Calculated properties

Crystal  Space group  Case  Functional  Remark  Result  measured
Cd2MgSe3  I-4m2  (100) surface, 10.7 Å film  DFT (r2SCAN)  -  E_vac − E_VBM 6.11 eV  -
(10-10) Pb6S5Se surface  P-3m1, no. 164  7.4 Å film  LAK  -  EA 3.98 eV  -
MoNbP3Ta  R3, no. 146  Te-for-P substitution, 1 in 12  DFT-PBEsol  doubtful  substitutional energy 2.75 eV  -
TiCuAl3  P3m1  (11-20) surface, 4.2 Å film  DFT-PBEsol  -  electron work function 4.18 eV  -
In4AlAs5  Cm  neutral In vacancy (site 2 of 4), 30-atom cell, from the pure elements  PET-OMat-S+D3(BJ) (machine-learned potential)  -  defect formation enthalpy ΔHf 2.90 eV  -
orthorhombic molybdenum(VI) oxide  -  two-dimensional crystal, 1 layer  PBE0@PBE  -  EA 6.03 eV  MoO3 (Pnma): electron affinity = 6.4 eV
Au9HgSn2  C2  (100) surface, 13.2 Å film  DFT (r2SCAN)  doubtful: it includes the strain energy of another functional's geometry  surface energy γ 0.51 J/m2  -
(010) NbW surface  Cmmm, no. 65  9.1 Å film  BLYP  doubtful: it includes the strain energy of another functional's geometry  surface energy γ 2.12 J/m2  -